dinickel germanide (Ni₂Ge) (P2₁/m); DFT (r2SCAN); zz component of the Ge electric-field-gradient tensor in its principal axis system: -6.19 ×10²¹ V/m²; Ge quadrupolar asymmetry parameter ηQ: 0.12; Ge quadrupolar coupling constant CQ (absolute value): 29.4 MHz; highest-frequency Ge NQR line: 4.89 MHz
Cs₂NaDyBr₆ (Fm3̄m); r2SCAN+rVV10; electron density-of-states effective mass: 3.7 mₑ; effective DOS Nc (T = 300 K): 1.8e+20 per cm³; ΔE to next CB: 0.00 eV; effective mass (holes): 1.8 mₑ; mh* (DOS): 7.0 mₑ; VB effective density of states at 300 K: 4.6e+20 per cm³
FeAu5 (P-62m); DFT (r2SCAN); unscreened free-carrier plasma energy ħω_p: 6.66 eV; lowest bare plasma energy over all polarisations: 6.44 eV; −Re(ε)/Im(ε) at a wavelength of 633 nm: 0.69; total solar absorptance of an opaque surface: 30 %; light transmittance τv of a 10 nm layer: 30 %; spectral width of the indefinite-permittivity range: 0.00 eV
RbAg₂VS₄ (Ama2); r2SCAN+rVV10; occupation n_3p per S atom: 4.7; band center ε_3p − E_VBM of occupied S states: -2.92 eV
K₄ZnF₆ (R3̄c); hybrid DFT (HSE06); theoretical bandgap energy: 7.30 eV
La₃Rh₃Bi₄ (I4̄3d); r2SCAN+rVV10; λ_dip (reflectance): 650 nm; dip reflectance: 35 %
YNi₄Zn (F4̄3m); DFT (r2SCAN); mean net atomic charge of Y from Bader analysis: 1.61 e; mean net atomic charge of Ni from Bader analysis: -0.43 e; mean net atomic charge of Zn from Bader analysis: 0.11 e
Hf₂V₃Pt (R3̄m); DFT (r2SCAN); real part of the dielectric constant at a wavelength of 633 nm: -6.4; ε″(633 nm): 32
NiPdPt₆ (P4/mmm); DFT (r2SCAN); nearest-neighbour Ni–Pt distance: 2.70 Å; smallest platinum–platinum separation d_min: 2.70 Å; nearest-neighbour Pd–Pt distance: 2.76 Å
Fe7B3 (P63mc); DFT (r2SCAN); volume scaling exponent of the magnetic moment: 0.74; B: 215 GPa
Sc₃Zn₄Sn₂ (C2/m); DFT (r2SCAN); resistivity–mean free path product along the worst axis: 22.8 ×10⁻¹⁶ Ω m²
t-sodium thioantimonate; DFT (r2SCAN); 11 component of the elastic stiffness tensor in Voigt notation: 46.7 GPa; 12 component of the elastic stiffness tensor in Voigt notation: 8.6 GPa; 13 component of the elastic stiffness tensor in Voigt notation: 16.6 GPa; 33 component of the elastic stiffness tensor in Voigt notation: 33.3 GPa; 44 component of the elastic stiffness tensor in Voigt notation: 5.7 GPa; 66 component of the elastic stiffness tensor in Voigt notation: 11.7 GPa